compound, space group, case, theory, remark, apparent carrier concentration from the magnitude of the mean Hall coefficient at 295 K [×10²² cm⁻³], μ_H(295 K) per nm of mean free path [cm²/Vs]
NaGe6As6, #12, "r2SCAN-relaxed structure, b < c < a", LAK + Boltzmann transport with a constant mean free path, the same calculation in r2SCAN missed its lab check; so anisotropic that a polycrystal's value can lie far from the mean, 0.610, 2.75
C14 Laves phase Na2Cs, #194, crystal structure from r2SCAN, PBEsol + Boltzmann transport with a constant mean free path, the same calculation in r2SCAN missed its lab check, 0.800, 2.20
ThCr2Si2-type Ni2BaAs2, -, crystal structure from r2SCAN, r2SCAN+SOC + Boltzmann transport with a constant mean free path, the same calculation in r2SCAN missed its lab check; so anisotropic that a polycrystal's value can lie far from the mean, 13.3, 0.401
AuCd3, P63cm, r2SCAN structure, LAK + Boltzmann transport with a constant mean free path, the same calculation in r2SCAN missed its lab check, 4.86, 0.808
Hg2Sr, #74, "r2SCAN-relaxed structure, a < b < c", r2SCAN+SOC + Boltzmann transport with a constant mean free path, the same calculation in r2SCAN missed its lab check, 1.85, 1.68
Y3Pd2, R-3, r2SCAN structure, r2SCAN + Boltzmann transport with a constant mean free path, "this method missed its lab check; a lower, magnetic state may exist; the bands' parts of the mean Hall coefficient nearly cancel, so unequal scattering could change even its sign", 4.24, 0.546
Y2Ir3Si5, Ibam, "r2SCAN structure, axes c < a < b", r2SCAN+SOC + Boltzmann transport with a constant mean free path, the same calculation in r2SCAN missed its lab check, 3.23, 0.530
Zn3Ni2Ge, #227, crystal structure from r2SCAN, r2SCAN+SOC + Boltzmann transport with a constant mean free path, the same calculation in r2SCAN missed its lab check, 2.72, 1.73
Ni2Hf3Si3, #63, "r2SCAN-relaxed structure, a < b < c", PBEsol + Boltzmann transport with a constant mean free path, the same calculation in r2SCAN missed its lab check, 2.63, 1.29
tetragonal YC2, I4/mmm, r2SCAN structure, LAK + Boltzmann transport with a constant mean free path, the same calculation in r2SCAN missed its lab check, 2.55, 2.29
Co2HfSi2, #139, crystal structure from r2SCAN, r2SCAN+SOC + Boltzmann transport with a constant mean free path, the same calculation in r2SCAN missed its lab check, 23.7, 0.204
AlCuY, #189, crystal structure from r2SCAN, PBEsol + Boltzmann transport with a constant mean free path, the same calculation in r2SCAN missed its lab check, 5.41, 0.789
TaTe4, P4/mcc, r2SCAN structure, HSE06 + Boltzmann transport with a constant mean free path, "the same calculation in r2SCAN missed its lab check; without dispersion, so weakly bound layers or chains may lie too far apart; so anisotropic that a polycrystal's value can lie far from the mean", 0.450, 3.30
RhTiSi, #62, "crystal structure from r2SCAN, cell edges b, a, c in order of increasing length", r2SCAN + Boltzmann transport with a constant mean free path, "this method missed its lab check; the bands' parts of the mean Hall coefficient nearly cancel, so unequal scattering could change even its sign", 8.62, 0.472
B20 GaPd, -, crystal structure from r2SCAN, HSE06 + Boltzmann transport with a constant mean free path, the same calculation in r2SCAN missed its lab check, 1.04, 3.80
La3B2N4, #71, "r2SCAN-relaxed structure, a < b < c", r2SCAN+SOC + Boltzmann transport with a constant mean free path, the same calculation in r2SCAN missed its lab check; so anisotropic that a polycrystal's value can lie far from the mean, 1.74, 0.803
Cu4Lu3Ge4, #71, "r2SCAN-relaxed structure, a < b < c", LAK + Boltzmann transport with a constant mean free path, the same calculation in r2SCAN missed its lab check; so anisotropic that a polycrystal's value can lie far from the mean, 0.936, 2.24
Pt4Na3Ge4, #217, crystal structure from r2SCAN, HSE06 + Boltzmann transport with a constant mean free path, the same calculation in r2SCAN missed its lab check, 1.97, 1.26
Ir3Li, #44, "r2SCAN cell and atomic positions, with b > c > a", LAK + Boltzmann transport with a constant mean free path, the same calculation in r2SCAN missed its lab check, 4.34, 1.83
CsRu2As2, I4/mmm, r2SCAN structure, PBEsol + Boltzmann transport with a constant mean free path, the same calculation in r2SCAN missed its lab check; so anisotropic that a polycrystal's value can lie far from the mean, 1.58, 1.85
LaSn2, Cmmm, "r2SCAN structure, axes a < c < b", HSE06 + Boltzmann transport with a constant mean free path, the same calculation in r2SCAN missed its lab check, 2.78, 1.11
Al9Co2Sr, #191, crystal structure from r2SCAN, r2SCAN + Boltzmann transport with a constant mean free path, this method missed its lab check, 0.581, 3.19
La2Ni2In, P4/mbm, r2SCAN structure, HSE06 + Boltzmann transport with a constant mean free path, the same calculation in r2SCAN missed its lab check; the mean Hall coefficient's sign depends on the scattering that is assumed, 2.72, 1.37
Ta, Im-3m, r2SCAN structure, PBEsol + Boltzmann transport with a constant mean free path, the same calculation in r2SCAN missed its lab check, 6.69, 2.21
Zn2BaSi2, #139, crystal structure from r2SCAN, r2SCAN+SOC + Boltzmann transport with a constant mean free path, the same calculation in r2SCAN missed its lab check, 0.958, 2.26
SnPtY, #62, "crystal structure from r2SCAN, cell edges b, a, c in order of increasing length", r2SCAN+SOC + Boltzmann transport with a constant mean free path, the same calculation in r2SCAN missed its lab check; so anisotropic that a polycrystal's value can lie far from the mean, 2.61, 1.19
Pd5B2, C2/c, "r2SCAN structure, axes b < c < a", PBEsol + Boltzmann transport with a constant mean free path, the same calculation in r2SCAN missed its lab check, 9.28, 0.443
TlNa, #227, crystal structure from r2SCAN, PBEsol + Boltzmann transport with a constant mean free path, the same calculation in r2SCAN missed its lab check; the lattice has imaginary phonons at 295 K in one or more functionals, 0.926, 2.98
PtSc2, #62, "crystal structure from r2SCAN, cell edges b, a, c in order of increasing length", PBEsol + Boltzmann transport with a constant mean free path, the same calculation in r2SCAN missed its lab check; so anisotropic that a polycrystal's value can lie far from the mean, 9.17, 0.329
Nb5Ba2O9, #123, crystal structure from r2SCAN, HSE06 + Boltzmann transport with a constant mean free path, the same calculation in r2SCAN missed its lab check; so anisotropic that a polycrystal's value can lie far from the mean, 1.65, 1.16
Ga2Mg, #55, r2SCAN-optimized geometry with lattice parameters c < a < b, r2SCAN + Boltzmann transport with a constant mean free path, this method missed its lab check; so anisotropic that a polycrystal's value can lie far from the mean, 2.07, 1.67
RhHfSi, #62, "crystal structure from r2SCAN, cell edges b, a, c in order of increasing length", r2SCAN+SOC + Boltzmann transport with a constant mean free path, the same calculation in r2SCAN missed its lab check, 8.37, 0.431